O<sub>6</sub>Pb<sub>2</sub>SnTi (space group P4/mmm, No. 123) by PBE (remark: doubtful) => hole conductivity effective mass (directional harmonic mean) 1.408 m₀
SnSi5C6 (space group P3m1) by PBE => hole conductivity effective mass (directional harmonic mean) 0.619 m₀, arithmetic mean of the Voigt and Reuss shear moduli 155.2 GPa, modulus of elasticity (Hill average) 366.7 GPa, elastic constant C<sub>11</sub> 417.1 GPa, elastic constant C<sub>12</sub> 95.45 GPa
LuO<sub>8</sub>ScTa<sub>2</sub> (space group P2, No. 3), ε<sub>biax</sub> = -2.25% in the (001) plane by PBEsol (remark: doubtful) => hole conductivity effective mass (directional harmonic mean) 2.931 m₀
GaN<sub>6</sub>Sc<sub>5</sub> (space group C2/m, No. 12), lattice parameters set to Sc<sub>5</sub>InN<sub>6</sub> values by PBEsol => hole conductivity effective mass (directional harmonic mean) 0.428 m₀
O<sub>6</sub>Pb<sub>2</sub>SnZr (space group R3m, No. 160) by mBJ => hole conductivity effective mass (directional harmonic mean) 0.934 m₀
ordered Ga<sub>0.5</sub>Al<sub>0.5</sub>Sb<sub>0.25</sub>P<sub>0.25</sub>As<sub>0.5</sub> (space group Aem2, No. 39), -4.5% biaxial strain in (010), no Poisson relaxation by PBEsol => hole conductivity effective mass (directional harmonic mean) 0.182 m₀, strain energy 55.73 meV/atom, average in-plane normal stress (+ tensile, − compressive) -9.107 GPa
La<sub>2</sub>LuO<sub>6</sub>Y (space group Pm, No. 6), under uniaxial strain of +3% in the [100] direction by PBE (remark: doubtful) => hole conductivity effective mass (directional harmonic mean) 2.610 m₀
GaAsP2Te6 (space group P21) by SCAN (remark: doubtful: the gap is so narrow that the bands may be inverted) => hole conductivity effective mass (directional harmonic mean) 0.312 m₀
Ba<sub>2</sub>Cl<sub>2</sub>O (space group Cmmm, No. 65) by PBEsol (remark: doubtful) => hole conductivity effective mass (directional harmonic mean) 2.571 m₀
AlGaO<sub>3</sub> (space group Cm, No. 8), P = 1.5 GPa by PBEsol (remark: doubtful) => hole conductivity effective mass (directional harmonic mean) 3.760 m₀
Sn3SiO8 (space group C2/m) by optB88-vdW => hole conductivity effective mass (directional harmonic mean) 1.522 m₀
ordered SnSe<sub>0.5</sub>Te<sub>0.5</sub>, 2D sheet, +1% in-plane biaxial strain by PBE (remark: doubtful: the k-points may have missed a band edge, or a crossing of bands) => hole conductivity effective mass (directional harmonic mean) 0.094 m₀